DFT results

formula, space group, theory, result
Mn7F18, P-1, r²SCAN+U shifted to the HSE06 gap, n(0) 2.09; electronic contribution to the dielectric constant 4.36; real part of the complex refractive index at 589 nm 1.74; birefringence in the long-wavelength limit 1.066; optical anisotropy Δn (589 nm) 0.655; energy at which direct absorption first reaches 1 per micrometre 0.74 eV
NaCl-type erbium monosulfide, -, DFT-r2SCAN, absorption cross section per unit volume of a small sphere in water from 400 to 700 nm 71 μm²/μm³; absorption cross section per unit volume of a small sphere in water from 700 to 1350 nm 1.6 μm²/μm³
La2Pd5Sn2, P4/mmm, DFT-r2SCAN, volume 21 Å³ per atom
LiBa₂CoH₆, P-3m1, DFT-r2SCAN, lithium electric field gradient (Vzz) -0.183 ×10²¹ V/m²; quadrupole asymmetry parameter for lithium 0.01; Li NQCC (absolute value) 0.177 MHz; max. NQR freq. (Li) 0.088 MHz; barium electric field gradient (Vzz) 6.87 ×10²¹ V/m²; quadrupole asymmetry parameter for barium 0.04
ScMoAl, Amm2, DFT-r2SCAN, second-order elastic constant C11 223 GPa; second-order elastic constant C12 62.2 GPa; second-order elastic constant C13 71.9 GPa; second-order elastic constant C22 207 GPa; second-order elastic constant C23 103 GPa; second-order elastic constant C33 231 GPa
CsOsRhP₂, I-4m2, DFT-r2SCAN, "P 3p PDOS per atom integrated over occupied states 3.6; phosphorus 3p band centre (filled states only, Fermi level at zero) -4.10 eV"
Ti₄ZnC₂, Cmcm, DFT-r2SCAN, volume 13 Å³ per atom
C, Fmmm, r²SCAN+rVV10, spectral position of the reflectivity minimum 450 nm; reflectivity at the dip 23 %